First-principles data

ReAgBr₆ [#148] was studied in r2SCAN+rVV10, where its net magnetic moment μ equals 0.25 Bohr magnetons per atom.